Simulation summary

Compound	Space group	Case	Functional	Remark	Fermi contact term for ⁶⁹Ga [MHz]	⁶⁹Ga anisotropic hyperfine parameter b (A∥ = a + 2b) [MHz]
GaN	-	N–N complex (N(i)–N(i)), charge +1, spin 1/2, about C1 symmetry, nucleus: Ga with 4 N at 1.93 to 1.94 Å, 2.72 Å from the atom with the most spin	DD-PBE0 on HSE06 geometries	the isotropic part lacks core polarization	56.2	3.86
zinc-blende GaAs	F-43m	O on As's site, charge 0, spin 1/2, about C3v symmetry, nucleus: Ga with 4 As at 2.45 to 2.46 Å, 4.05 Å from the atom with the most spin, mean of 3 alike	DD-PBE0 on HSE06 geometries	this charge is never the stable one; the isotropic part lacks core polarization	120	5.15
beta-Ga2O3	C2/m	Mg–H complex (Mg(Ga)–H(i)), charge +1, spin 1/2, on the Ga site with 6 O at a mean 2.00 Å, about C1 symmetry, nucleus: Ga with 4 O at 1.80 to 1.92 Å, 1.92 Å from the atom with the most spin	DD-PBE0 on HSE06 geometries	the isotropic part lacks core polarization	-75.7	2.21
Si	-	Ga–Ga complex (Ga(Si)–Ga(Si)), charge -1, spin 1/2, about D3d symmetry, nucleus: Ga with 3 Si at 2.38 Å and 1 Ga at 2.59 Å, part of the defect and with the most spin, mean of 2 alike	r2SCAN on HSE06 geometries	the isotropic part lacks core polarization; in a test radical the isotropic part was over 25% off the all-electron value	7.49	77.0
ZnGaInO4	P2/m	In vacancy (V(In)), Ga and Zn ordered in rows, charge 0, spin 1/2, on the In site with 6 O at a mean 2.19 Å, about C1 symmetry, nucleus: Ga with 4 O at 1.80 to 1.97 Å, 2.31 Å from the atom with the most spin	r2SCAN on HSE06 geometries	the state is in doubt; the isotropic part lacks core polarization; in a test radical the isotropic part was over 25% off the all-electron value	-16.8	0.59
zinc-blende GaP	F-43m	O on P's site, charge 0, spin 1/2, about C3v symmetry, nucleus: Ga with 3 P at 2.36 Å, with the most spin	DD-PBE0 on HSE06 geometries	the isotropic part lacks core polarization	1468	74.0
HfZrO4	Pc	Ga on Hf's site, polar orthorhombic phase, Hf and Zr in alternate (001) planes, charge +1, spin 1, about C1 symmetry, nucleus: Ga with 5 O at 1.90 to 2.04 Å, part of the defect, 2.01 Å from the atom with the most spin	PBEsol on HSE06 geometries	a lower, rearranged state exists; the isotropic part lacks core polarization	-44.0	-0.55
rutile SnO2	P42/mnm	Ga-on-Sn substitution (Ga(Sn)), charge 0, spin 1/2, about C2v symmetry, nucleus: Ga with 6 O at 1.90 to 2.20 Å, part of the defect, 2.2 Å from the atom with the most spin	HSE06 hybrid DFT	the isotropic part lacks core polarization	-26.3	0.15